formula & symmetry & functional & result \\
\hline
samarium aluminum germanide Sm$_2$AlGe$_3$ & Pnma & DFT-r2SCAN & mean Bader charge on samarium atoms 1.46 e; mean Bader charge on aluminum atoms 1.48 e; mean Bader charge on germanium atoms -1.46 e \\
Fe$_2$V$_3$P$_6$O$_{24}$Te & P1 & r2SCAN+U & modulus of the Fe atomic spin moment with SO coupling 3.52 μ_B \\